DFT results

With DFT-r2SCAN, we obtain for P substituting for Sb (site 1 of 5) in Ga5Al2As2Sb5 [P1] (1 in 10) a cell parameter a of 4.225 angstrom, a unit-cell parameter b of 5.934 angstrom, a lattice parameter c of 15.24 angstrom, a mean dopant-site bond length (CN = 4) of 2.423 angstrom and a relative change in volume per atom of -2.464 %.
Calculations on the C_N defect (site 3 of 4) in Al2N6NbW3 [R3] (5.56% C-doped) with DFT-r2SCAN (remark: doubtful: the cells may differ in a second way, such as a distortion that only some of them made, so their differences needn't come from the stated change) yield a cell parameter a of 5.325 angstrom, a lattice parameter c of 17.15 angstrom and a relative change in volume per atom of 1.260 %.
With DFT-HSE06, we obtain for Cs3BAs2 [C2/c] a cell parameter a of 10.14 angstrom, a unit-cell parameter b of 9.997 angstrom, a lattice parameter c of 10.12 angstrom, a density ρ of 3.862 g/cc, a mean NN distance of 2.688 angstrom and a β angle of the conventional unit cell of 110.2 degrees. When Cs3BAs2 (monoclinic) is measured, the density is 3.929 g/cm³ (single crystal, X-ray density).
With DFT-r2SCAN, we obtain for D022 Pd3Ta [I4/mmm] a cell parameter a of 11.69 angstrom and a lattice parameter c of 8.006 angstrom. In experiments on Pd3Ta (I4/mmm), a = 3.89 Å (TiAl3 type (DO22)).
Calculations on MgRh4Sb2Y [R-3m] with DFT-r2SCAN yield a cell parameter a of 4.444 angstrom, a lattice parameter c of 24.48 angstrom, a density ρ of 9.142 g/cc, a mean NN distance of 2.647 angstrom and a separation of the closest pair of atoms of 2.493 angstrom.
With DFT-r2SCAN, we obtain for GeSi6C [R3m] a cell parameter a of 3.712 angstrom and a lattice parameter c of 36.50 angstrom.
Calculations on MgZn2O3 [Amm2] with r2SCAN+rVV10 yield a cell parameter a of 4.316 angstrom, a unit-cell parameter b of 3.450 angstrom and a lattice parameter c of 17.89 angstrom.
With DFT-r2SCAN, we obtain for δ′-Ti2N [I41/amd] a cell parameter a of 4.129 angstrom and a lattice parameter c of 8.853 angstrom. When it is measured, a = 4.149, c = 8.786 Å (δ).
With DFT-r2SCAN, we obtain for FeNi5Pd2 [C2/m] a cell parameter a of 5.605 angstrom, a unit-cell parameter b of 14.91 angstrom, a lattice parameter c of 2.606 angstrom, a density ρ of 9.665 g/cc, a mean NN distance of 2.468 angstrom and a mean Fe–neighbor distance (12 nearest neighbors) of 2.477 angstrom.
Calculations on CS5Ta4 [C2/m] with DFT-r2SCAN yield a cell parameter a of 15.28 angstrom, a unit-cell parameter b of 3.371 angstrom, a lattice parameter c of 6.905 angstrom, a density ρ of 8.606 g/cc, a mean NN distance of 2.322 angstrom and a β angle of the conventional unit cell of 103.4 degrees.
Calculations on the K_Eu defect (8-fold site) in Bi3Eu5 [P63/mcm] (substituted fraction x = 1/20) with DFT-PBEsol yield a cell parameter a of 9.449 angstrom, a lattice parameter c of 6.927 angstrom, a mean dopant-site bond length (CN = 8) of 3.479 angstrom and a relative change in volume per atom of 1.234 %.
Calculations on the Sb_Zn defect in Cd2O6WZn [P21/c] (substituted fraction x = 1/4) with DFT-r2SCAN yield a cell parameter a of 5.430 angstrom, a unit-cell parameter b of 5.534 angstrom, a lattice parameter c of 9.554 angstrom, a mean dopant-site bond length (CN = 6) of 2.221 angstrom and a relative change in volume per atom of 3.159 %.